Simulation summary

1. slab model of the tetragonal HfO2 (100) surface (P42/nmc, free-standing, 8 cation layers), 3 O removed from each face of the 37 Å² slab cell with 2 F added for each one, indexed using cell edges of 3.6, 3.6 and 5.2 Å: r²SCAN+rVV10 (remark: not checked against measurements; it may have no barrier to the lower form; only metastable) eff. coordination no., cation layer 1 from the higher-vacuum-level side 5.8, eff. coordination no., cation layer 2 from the higher-vacuum-level side 6.7, eff. coordination no., cation layer 3 from the higher-vacuum-level side 6.6, eff. coordination no., cation layer 4 from the higher-vacuum-level side 6.7, eff. coordination no., cation layer 5 from the higher-vacuum-level side 6.8, eff. coordination no., cation layer 6 from the higher-vacuum-level side 7.1